hexagonal KSnAs [P6_3mc], +2% biaxial strain in the (10-10) plane, other dimensions held by PBEsol -> hole effective mass (harmonic mean over directions) 0.329 m_0, ΔE vs. the undeformed cell 4.624 meV atom⁻¹, ⟨σ∥⟩ (tension positive) 1.167 GPa
LiNO3 [R-3c] by WC -> hole effective mass (harmonic mean over directions) 3.550 m_0
triclinic Na3Cu3As2Se2S6 [P1] by PBEsol (remark: doubtful) -> hole effective mass (harmonic mean over directions) 0.693 m_0
monoclinic RbNbCl6 [C2/m], on the lattice of RbVCl6 by PBEsol -> hole effective mass (harmonic mean over directions) 1.065 m_0
cubic Pb2ScBiO6 [Fm-3m], on the lattice of Ba2ScBiO6 by HSE06 (remark: doubtful) -> hole effective mass (harmonic mean over directions) 1.519 m_0
rhombohedral LiBi2NbO6 [R3] by r2SCAN (remark: doubtful) -> hole effective mass (harmonic mean over directions) 2.271 m_0
MgCd2Zn2O5 [C222] by TPSS (remark: doubtful) -> hole effective mass (harmonic mean over directions) 1.664 m_0
carbon dioxide-I, at 3 GPa by TASK (remark: doubtful) -> hole effective mass (harmonic mean over directions) 4.128 m_0
tetragonal Sc4In3N7 [I4/mmm], at 12 GPa by PBEsol (remark: doubtful: the gap is so narrow that the bands may be inverted) -> hole effective mass (harmonic mean over directions) 0.472 m_0
tetragonal Mg6RuS6O2 [I4/mmm] by r2SCAN -> hole effective mass (harmonic mean over directions) 2.448 m_0
orthorhombic LaTaN2O [Fmmm], +1.5% uniaxial strain along [100] by PBEsol -> hole effective mass (harmonic mean over directions) 0.299 m_0, ΔE vs. the undeformed cell 2.938 meV atom⁻¹, longitudinal stress in uniaxial tension (+) or compression (−) 4.952 GPa
monoclinic HfAl2F8 [C2/m], -1% biaxial strain in the (010) plane by TM -> hole effective mass (harmonic mean over directions) 1.969 m_0
triclinic Ta3NbO6 [P-1], +1.2% uniaxial strain along [100] by r2SCAN -> hole effective mass (harmonic mean over directions) 1.477 m_0, ΔE vs. the undeformed cell 1.394 meV atom⁻¹, longitudinal stress in uniaxial tension (+) or compression (−) 2.922 GPa
monoclinic CdBH5 [C2/c], -1% biaxial strain in the (001) plane by PBEsol -> hole effective mass (harmonic mean over directions) 0.779 m_0, ΔE vs. the undeformed cell 0.519 meV atom⁻¹, ⟨σ∥⟩ (tension positive) -0.405 GPa
orthorhombic Cs2PdF3Br [Amm2] by PBEsol (remark: doubtful) -> hole effective mass (harmonic mean over directions) 3.673 m_0
Mg3Ga2O6 [R3m] by PBEsol (remark: doubtful) -> hole effective mass (harmonic mean over directions) 2.636 m_0
cinnabar-type mercuric selenide [P3_221], at 2 GPa by r2SCAN+D3(BJ) -> hole effective mass (harmonic mean over directions) 0.905 m_0 [experiment: HgSe (zinc blende, F-43m) at ambient pressure: hole mass = 0.78 m_e (single value)]
phenanthrene (C14H10), at 1 GPa by PBEsol+D3(BJ) -> hole effective mass (harmonic mean over directions) 2.022 m_0
tetragonal cadmium metaborate (CdB2O4) [I4/m] by PBEsol+D3(BJ) -> hole effective mass (harmonic mean over directions) 1.614 m_0
monoclinic Cs2RbKCd4P4 [C2/m], -1% biaxial strain in the (010) plane by PBEsol -> hole effective mass (harmonic mean over directions) 0.082 m_0, ΔE vs. the undeformed cell 1.455 meV atom⁻¹, ⟨σ∥⟩ (tension positive) -0.666 GPa
tetragonal KAlSe2 [I4/mcm], +1.2% biaxial strain in the (001) plane by r2SCAN (remark: doubtful) -> hole effective mass (harmonic mean over directions) 1.262 m_0
MgBeZn4Se6 [P3m1] by r2SCAN -> hole effective mass (harmonic mean over directions) 0.397 m_0
Mg2HgZnS4 [P3m1] by TPSS -> hole effective mass (harmonic mean over directions) 0.460 m_0
monoclinic Ca2TaN3 [C2/m] by PBEsol -> hole effective mass (harmonic mean over directions) 0.515 m_0